Simulation summary

Compound	Space group	Case	Theory	ΔE_c relative to InP (HSE06, most stable surface) [eV]	E_v(InP) − E_v (HSE06, lowest-energy facet) [eV]	HSE06 limiting barrier height for carriers from InP [eV]
CuCdAlTe3	C2221	(310) facet, against: InP	band alignment (HSE06, as a correction to r²SCAN+rVV10)	0.64	-0.15	-0.15